Simulation summary

monoclinic HfZrV2Se8 (C2/m, #12), nanosheet, layer number N = 1 / HSE06+D3(BJ) / magnetization M: 0.20 μB/atom